Q: What does optB86b-vdW give for α-SnS?
A: The magnetization M is 0.00 μB per atom.

Measurements on BaLu2S4 (CaFe2O4 type, Pnma) find a density of 5.99 g/cm³ (X-ray density).
Task: estimate the r²SCAN result for BaLu2S4 (Cmcm, no. 63).
Answer: density ρ 5.92 g/cm^3, energy above the convex hull of competing phases 34 meV per atom and energy of cohesion 5.61 eV per atom